First-principles data

Y<sub>2</sub>AlSi<sub>2</sub> (Immm), Ga-for-Si substitution, 10% Ga doping by PW91 -> density of states within about 0.4 eV of the Fermi level 0.478 states/eV per atom
ordered In<sub>0.6</sub>Al<sub>0.4</sub>P (Cm), neutral P monovacancy (site 3 of 5), simulation box of 30 atoms by DFT-PBE (remark: doubtful: the moment doesn't fit the electron count, so bands are partly filled on this k-mesh) -> net spin moment of the cell 0.876 μB, largest spin moment on one atom 0.053 μB
C49-TiSi<sub>2</sub>, (001)-oriented surface, 7.1-Å-thick slab by r²SCAN+rVV10 (remark: doubtful: it includes the strain energy of another functional's geometry) -> surface energy 1.94 J/m2
WNbSe<sub>3</sub>Te (P3m1), neutral W monovacancy, 24-site supercell, all Δμ = 0 relative to the elemental phases by rev-vdW-DF2 -> formation energy 2.90 eV
MgSnAs<sub>2</sub> (R3m), (11-20)-oriented surface, 8.7-Å-thick slab by SevenNet-l3i5 (machine-learned potential) -> surface energy 0.40 J/m2
ordered Sn<sub>0.75</sub>Ge<sub>0.25</sub>SSe (P-3m1), neutral Ge self-interstitial, 36-site supercell, all Δμ = 0 relative to the elemental phases by r²SCAN+D3(BJ) -> formation energy 1.13 eV
ZrN, (10-10)-oriented film, film thickness ~11 Å by DFT (LDA) -> work function 4.21 eV
ordered GaAl<sub>0.5</sub>In<sub>0.5</sub>O<sub>3</sub> (R3), Zn-for-Ga substitution (site 1 of 2), site fraction 1/8 by DFT-PBE -> lattice constant a 5.155 Å, lattice constant c 13.68 Å, mean distance from the doped site to its 6 nearest neighbours 2.121 Å, change in volume per atom 0.715 %
Zr2Sn2S4TeSe3, sheet by DFT-PBE (remark: doubtful: it includes the strain energy of another functional's geometry) -> energy of mixing from ZrSnS2Se2 and ZrSnS2Te2 as such sheets -0.032 meV/atom
Ba2WReO6 (Fm-3m), neutral O vacancy, 30-atom cell by DFT-PBEsol (remark: doubtful) -> density of states within about 0.4 eV of the Fermi level 0.345 states/eV per atom
CuSnO2 (P4mm), sheet, 2 layers by rev-vdW-DF2 (remark: doubtful) -> density of states within about 0.2 eV of the Fermi level 0.279 states/eV per atom
ordered ScIn<sub>0.5</sub>Ga<sub>0.5</sub>O<sub>3</sub> (R3), neutral In monovacancy, simulation box of 40 atoms by DFT-PBEsol -> mean outward shift of the defect site's first shell of neighbours 0.187 Å, largest shift of a host atom 0.241 Å